Calculated properties

GaN (wurtzite), Mg content 16.7% and Si content 16.7% of cation sites, (0001) epitaxial film, +2% biaxial strain, alloy modeled by one Ga32Mg8Si8N48 SQS, polarization reversal of 48 formula units along the lowest path found without constraints; r2SCAN+rVV10 (remark: not checked against measurements); switching barrier: 94.7 meV per formula unit
polar Pca2₁ HfO2 containing Sc on 6.25% of cation sites together with compensating O-site vacancies on 1.56% of O sites, (001)-oriented film at -2% epitaxial strain, biaxial, one Hf30Sc2O63 special quasirandom structure, uniform switching through the Pbcm phase, oxygen ions passing through the cation planes; HSE06 on r2SCAN+rVV10 geometries (remark: not checked against measurements); switching barrier: 164.1 meV per formula unit
polar orthorhombic (Pca21) Hf0.5Zr0.5O2, film orientation (011), biaxial strain -1%, one Hf16Zr16O64 SQS, switching path: uniform, via tetragonal; PBEsol (remark: not checked against measurements); switching barrier: 58.0 meV per formula unit; spontaneous polarization (half the charge switched along c): 56.6 μC/cm²
polar Pca2₁ Hf0.5Zr0.5O2 containing Sr on 3.12% of cation sites together with compensating O-site vacancies on 1.56% of O sites, (001) epitaxial film, +2% biaxial strain, alloy modeled by one Zr16Hf15SrO63 SQS, polarization reversal of 32 formula units along the lowest path found without constraints; r2SCAN+rVV10 (remark: not checked against measurements; the path passes a structure below both polar states; its saddle is one of uniform reversal); switching barrier: 18.2 meV per formula unit